Simulation summary

r2SCAN+rVV10 gives amorphous Ge50S25Se25 (remark: a learned potential made the glass; this method failed its lab check; its conductivities tend to be low) a κ$_{AF}$ at 600 K of 0.229 W m-1 K-1.

HSE predicts that glassy Si$_{0.52}$La$_{0.35}$Y$_{0.13}$O$_x$N$_y$ (N/(N+O) = 0.06) (remark: a learned potential made the glass) has a calculated band gap including tail states of 5.103 eV.

r²SCAN gives melt-quenched amorphous Mo$_{62}$B$_{38}$ (remark: a learned potential made the glass; this method failed its lab check) a combined electronic and vibrational thermal conductivity at 100 K of 2.12 W m-1 K-1, a combined electronic and vibrational thermal conductivity at 150 K of 3.04 W m-1 K-1, a combined electronic and vibrational thermal conductivity at 200 K of 3.91 W m-1 K-1, a combined electronic and vibrational thermal conductivity at 250 K of 4.77 W m-1 K-1, a combined electronic and vibrational thermal conductivity at 400 K of 7.36 W m-1 K-1 and a combined electronic and vibrational thermal conductivity at 500 K of 9.13 W m-1 K-1.

r²SCAN predicts that glassy HfO$_2$-La$_2$O$_3$ (29.9 mol% La$_2$O$_3$, balance HfO$_2$) (remark: a learned potential made the glass) has a static dielectric constant ε$_0$ of 22.331.